According to r2SCAN, ordered VW0.5Mo0.5 [Fm-3m] has a volume of 14.3 Å³/atom.
According to r²SCAN+rVV10, In3AsTeSe2 [Cm] has a net moment of 0.00 μB/atom.
At the HSE06 level, Nd3SbO7 [Cmcm] (remark: 4f levels left out) shows a calculated band gap of 4.60 eV.
At the r²SCAN+D4 level, Y3C [P-3m1] shows a bulk modulus of 59 GPa.
According to r²SCAN+rVV10, Ag2HgGeSe2S2 [C2] has a density of 6.15 g/cm³, an energy above competing phases of 21 meV/atom and a cohesive energy of 3.09 eV/atom.
According to r2SCAN, AuBe15Ge16P32 [P-4] has a bulk modulus of 91 GPa.
According to the study of a defect (r²SCAN, against HSE06's band edges), a C interstitial defect (C_i) in AgCuGa2O4 [P-6m2] has a defect's formation energy in mid-gap, under the growth that favours it of 5.77 eV and an interstitial's formation energy in mid-gap, from its element of 4.42 eV.
According to DD-RSH-CAM with spin-orbit coupling, AgMg2AlS4 [I-42m] has a calculated excess of the least direct gap over the band gap by DD-RSH-CAM of 0.20 eV.